1. Cu3Al2 [C2/m], (001) surface, 12.7 Å film: GGA-PBEsol mean distance to the nearest neighbour 2.482 Å, distance between the film's outermost nuclei 11.34 Å, shortest distance between two atoms 2.425 Å
2. ilmenite-type LiNbO₃, (0001)-oriented surface, 18.9 Å film: GGA-PBEsol mean distance to the nearest neighbour 1.926 Å, distance between the film's outermost nuclei 17.18 Å, shortest distance between two atoms 1.882 Å
3. monoclinic Al1 In1 O3 [C2/m, No. 12], (001)-oriented surface, 5.9 Å film: GGA-PBE mean distance to the nearest neighbour 1.845 Å, distance between the film's outermost nuclei 4.714 Å, shortest distance between two atoms 1.758 Å
4. W4SSe7 [Cm], sheet, 1 layer: r2SCAN+D3(BJ) mean distance to the nearest neighbour 2.488 Å, height between the outermost atoms 3.377 Å, lattice constant a 6.570 Å
5. tetragonal Ge1 Si1 W1 [I4mm, No. 107], (100)-oriented surface, 4.9 Å film: GGA-PBEsol mean distance to the nearest neighbour 2.510 Å, distance between the film's outermost nuclei 3.571 Å, shortest distance between two atoms 2.414 Å
6. zinc-blende InSb [F-43m], (110) surface, 4.6 Å film: GGA-PBEsol mean distance to the nearest neighbour 2.784 Å, distance between the film's outermost nuclei 2.954 Å, shortest distance between two atoms 2.784 Å
7. monoclinic Ge1 S1 Se1 Sn1 [Pm, No. 6], freestanding sheet, 1 layer: rev-vdW-DF2 mean distance to the nearest neighbour 2.557 Å, height between the outermost atoms 2.766 Å, lattice constant a 3.946 Å, lattice constant b 4.465 Å
8. 6R-TaS₂ [R3m, No. 160], freestanding sheet, 4 layers: PBE+D3(BJ) mean distance to the nearest neighbour 2.466 Å, height between the outermost atoms 20.63 Å, mean spacing of the layers 5.839 Å
9. cuprite-type Ag₂O, (111)-oriented surface, 5.6 Å film: GGA-PBE mean distance to the nearest neighbour 2.086 Å, distance between the film's outermost nuclei 4.290 Å, shortest distance between two atoms 2.055 Å
10. monoclinic Bi3 Sb1 Te6 [Cm, No. 8], freestanding sheet, 3 layers: PBE+D3(BJ) mean distance to the nearest neighbour 3.063 Å, height between the outermost atoms 27.76 Å, mean spacing of the layers 10.12 Å
11. tetragonal Mn1 N1 Nb1 [I4₁md, No. 109], (110)-oriented surface, 7.4 Å film: GGA-PBE mean distance to the nearest neighbour 1.951 Å, distance between the film's outermost nuclei 6.124 Å, shortest distance between two atoms 1.831 Å
12. 1T-PtSe₂ [P3̄m1, No. 164], freestanding sheet, 3 layers: r2SCAN+D3(BJ) mean distance to the nearest neighbour 2.510 Å, height between the outermost atoms 13.30 Å, mean spacing of the layers 5.334 Å